GGA-PBEsol gives Mn2CoPdNi4 (space group Pmmm) (on the lattice of Mn2PtPdNi4) a magnetic moment of 1.3 μB per atom.
PBE+U predicts that Mn3Ag2GaO8 (space group P2/c) has a magnetic moment of 0.7 μB per atom.
r²SCAN gives Ca3 Na1 O6 V1 (space group R-3c) a magnetic moment of 0.0 μB per atom.
HSE gives As1 Br1 Mn2 (space group P3m1) a magnetic moment of 0.0 μB per atom.
Experiment gives CuCr2S4 (Fd-3m) a saturation moment per atom of 0.654 μB (normal spinel). LDA predicts that CuCr2S4 (space group Fd-3m) (started as I41/amd) has a magnetic moment of 0.7 μB per atom.
r²SCAN gives Fe6 O16 Sr4 Te1 (space group Fmm2) a magnetic moment of 0.0 μB per atom.
SCAN gives Ni3ZnN (space group Pm-3m) (on the lattice of Mn3ZnN) a magnetic moment of 0.0 μB per atom.
GGA-PBEsol predicts that Al1 Co1 Ga1 Pd1 (space group P4mm) (at 4 GPa) has a magnetic moment of 0.1 μB per atom.
GGA-PBEsol gives a sheet of V2GeO2 a magnetic moment of 0.4 μB per atom.
MS2 predicts that Fe1 Se2 (space group Pnnm) (on the lattice of FeTe2) has a magnetic moment of 0.6 μB per atom.
r²SCAN gives Ba3 Fe2 O9 W1 (space group P6_3mc) a magnetic moment of 0.0 μB per atom.
WC gives Co1 Cu1 Ti2 (space group P4/mmm) a magnetic moment of 0.1 μB per atom.
GGA-PBE gives Cd2 Cr7 Sn6 (space group P2/m) a magnetic moment of 0.2 μB per atom.
PBE+U predicts that Au1 Ba4 O6 V1 (space group Cmcm) has a magnetic moment of 0.2 μB per atom.
Measurements on unstrained Ni (fcc, Fm-3m) find a saturation moment per atom of 0.606 μB (0 K). GGA-PBE predicts that Ni (space group Fm-3m) (+1.5% shear strain between [110] and [001]) has a magnetic moment of 0.6 μB per atom.
r²SCAN gives Au1 Cr1 S2 (space group P-3m1) a magnetic moment of 0.7 μB per atom.
PBE+U predicts that Li2 O8 Te1 V3 (space group P6_3mc) has a magnetic moment of 0.0 μB per atom.
GGA-PBE predicts that a two-dimensional (2D) nanosheet of C2 Co1 N2 S2 (+2% biaxial strain in its plane) has a magnetic moment of 0.1 μB per atom.
r²SCAN predicts that Co3 Cu2 Mo1 O8 (space group R-3m) has a magnetic moment of 0.8 μB per atom.
GGA-PBE predicts that Mn3 N1 Ni1 (space group Pm-3m) has a magnetic moment of 1.8 μB per atom.
PW91 predicts that Co5 Re3 (space group Pmm2) (+2.4% biaxial strain in the (010) plane) has a magnetic moment of 0.6 μB per atom.
LDA+U predicts that Ba1 Cu1 O2 (space group Pmma) has a magnetic moment of 0.2 μB per atom.
GGA-PBE gives FeCoB2 (space group I-4m2) (-1.5% biaxial strain in the (001) plane) a magnetic moment of 0.4 μB per atom.
WC predicts that Al2 Co1 Ge1 Ni2 (space group P4mm) has a magnetic moment of 0.1 μB per atom.